Simulation summary

With r2SCAN shifted to the HSE06 gap, we obtain for As₂KNaO₆ (C2/c, no. 15) a threshold energy for direct absorption of 1 per micrometer of 5.41 eV, a calculated absorption edge offset above Eg of 0.44 eV, a threshold energy for direct absorption of 10 per micrometer of 6.15 eV, a direct-transition absorption coefficient α(589 nm) of 0.00 per μm and a photovoltaic efficiency limit of a 0.5 μm film from direct optical transitions of 0.0 %. With r2SCAN shifted to the HSE06 gap, we obtain for BiCa₂LaO₆ (P2₁/c, no. 14) a threshold energy for direct absorption of 1 per micrometer of 4.01 eV, a calculated absorption edge offset above Eg of 0.43 eV, a threshold energy for direct absorption of 10 per micrometer of 4.27 eV, a direct-transition absorption coefficient α(589 nm) of 0.00 per μm and a photovoltaic efficiency limit of a 0.5 μm film from direct optical transitions of 0.0 %. With r2SCAN+U shifted to the HSE06 gap, we obtain for LaO₆Sr₂U (P2₁/c, no. 14) a threshold energy for direct absorption of 1 per micrometer of 5.55 eV, a calculated absorption edge offset above Eg of 1.65 eV, a threshold energy for direct absorption of 10 per micrometer of 5.76 eV, a direct-transition absorption coefficient α(589 nm) of 0.00 per μm and a photovoltaic efficiency limit of a 0.5 μm film from direct optical transitions of 0.0 %. Calculations on BiLaO₂S (P2₁/m, no. 11) with r2SCAN shifted to the HSE06 gap yield a threshold energy for direct absorption of 1 per micrometer of 3.76 eV, a calculated absorption edge offset above Eg of 0.36 eV, a threshold energy for direct absorption of 10 per micrometer of 4.14 eV, a direct-transition absorption coefficient α(589 nm) of 0.00 per μm and a photovoltaic efficiency limit of a 0.5 μm film from direct optical transitions of 0.4 %.